Computed values

We ran PBE on molybdenum phosphide in P63/mmc, No. 194 and found that its formation energy is -0.63 eV per atom. We ran r²SCAN+rVV10 on Y4AgHg2In(11-20) in R-3m, No. 166 (12.9 Å film) and found that its work function is 3.75 eV. We ran PBEsol+D3 on a two-dimensional structure of H4CdZnO4 in P2/m, No. 10 (1 layer) and found that its electron affinity is 1.32 eV. We ran r2SCAN on a neutral Ti vacancy (site 1 of 2) in HfZrTi2O8 in Cmm2 (24-atom cell) and found that its largest spin moment on one atom is 0.402 μB. We ran r2SCAN on Ga3AlP3Sb in Pmm2, No. 25 and found that its hole mass (harmonic mean over directions) is 0.221 m_e. When the (10-10) surface of alpha-quartz SiO2 in P3221 (7.1 Å film) is calculated with LAK (remark: doubtful: the cell's symmetry or starting geometry may have kept it from a lower structure), the ionization energy is 7.72 eV. When SiO2 (amorphous) is measured, the ionisation energy is 9.4 eV. When a sheet of Sn4S4Te3Se is calculated with PBEsol, the mean distance to the nearest neighbour is 2.688 Å, the height between the outermost atoms is 3.333 Å, the lattice constant a is 7.576 Å, the mean distance from Se to its 3 nearest neighbours is 2.691 Å and the mean distance from Te to its 3 nearest neighbours is 2.905 Å. We ran revPBE on Rb2BiAsO6 in Fm-3m, No. 225 and found that its density of states within about 0.4 eV of the Fermi level is 0.766 states/eV per atom and its energy of mixing from RbBiO3 and RbAsO3 in the Pm-3m structure is -54.07 meV/atom. We ran LDA on Ge substituting for Al in Ru2CuAl in Pmn21 (25% Ge) and found that its density of states within about 0.4 eV of the Fermi level is 0.968 states/eV per atom. We ran PBE on substitutional N on the O site (2-fold site) in PbCaTa2O6 in I-42m, No. 121 (16.7% N) and found that its density of states within about 0.4 eV of the Fermi level is 0.237 states/eV per atom. When AlAg in P4/mmm, No. 123 is calculated with r2SCAN, the density of states within about 0.4 eV of the Fermi level is 0.336 states/eV per atom. We ran PBE+D3(BJ) on MoPBr in P63mc and found that its volume is 18.3 Å³ per atom.